LDA run on Sc2Mo2B3 (No. 2) finished: density of states within about 0.4 eV of the Fermi level = 0.504 states/eV per atom